With PBEsol, we obtain for NiZrGeAs in P4/nmm (under 4 GPa pressure) a unit cell dimension a of 3.684 angstrom, a lattice constant c of 9.020 angstrom, a D_calc of 8.070 g cm⁻³, an average nearest-neighbor distance of 2.519 angstrom, a minimum distance from Zr to its nearest neighbors of 2.745 angstrom and a d_max from Zr to its first coordination shell of 2.984 angstrom.
Calculations on Y4CuSeS2 in P2/m with r2SCAN yield a unit cell dimension a of 6.944 angstrom, a b lattice parameter of 3.913 angstrom, a lattice constant c of 6.960 angstrom, a D_calc of 5.213 g cm⁻³, an average nearest-neighbor distance of 2.794 angstrom and a lattice angle β of the conventional cell of 108.7 degrees.
Calculations on Y2Sc3GaN6 in P4mm (under 5 GPa pressure) with r2SCAN yield a unit cell dimension a of 3.245 angstrom, a lattice constant c of 13.80 angstrom, a D_calc of 5.327 g cm⁻³ and an average nearest-neighbor distance of 2.182 angstrom.
With r2SCAN, we obtain for trizinc diantimonide in C2/m a unit cell dimension a of 16.51 angstrom, a b lattice parameter of 4.436 angstrom, a lattice constant c of 7.623 angstrom, a D_calc of 5.761 g cm⁻³, an average nearest-neighbor distance of 2.571 angstrom and a lattice angle β of the conventional cell of 114.8 degrees. When Zn3Sb2 (phase not stated) is measured, the density is 6.327 g/cm³ (specific gravity).
With r2SCAN, we obtain for Na6Si2O7 in P2/c (+1% biaxial strain in the (001) plane) a unit cell dimension a of 8.403 angstrom, a b lattice parameter of 5.280 angstrom, a lattice constant c of 10.04 angstrom, a D_calc of 2.619 g cm⁻³, an average nearest-neighbor distance of 1.875 angstrom and a minimum distance from Na to its nearest neighbors of 2.202 angstrom.
With r2SCAN, we obtain for CoNiAgSb4 in C2/m a unit cell dimension a of 18.69 angstrom, a b lattice parameter of 4.229 angstrom, a lattice constant c of 7.350 angstrom, a D_calc of 8.215 g cm⁻³, an average nearest-neighbor distance of 2.641 angstrom and a lattice angle β of the conventional cell of 97.31 degrees.
Calculations on BaVS3 in Pm-3m (at 4 GPa) with PBEsol yield a unit cell dimension a of 4.607 angstrom, a D_calc of 4.831 g cm⁻³, an average nearest-neighbor distance of 2.494 angstrom, a minimum distance from V to its nearest neighbors of 2.303 angstrom, a d_max from V to its first coordination shell of 2.303 angstrom and a volume change of -4.082 %. When BaVS3 (hexagonal, P63/mmc) at ambient pressure is measured, the density is 4.28 g/cm³ (X-ray diffraction).
With rev-vdW-DF2, we obtain for Zn2CrS4 in Fmm2 a unit cell dimension a of 7.967 angstrom, a b lattice parameter of 7.968 angstrom, a lattice constant c of 9.592 angstrom, a D_calc of 3.392 g cm⁻³ and an average nearest-neighbor distance of 2.245 angstrom.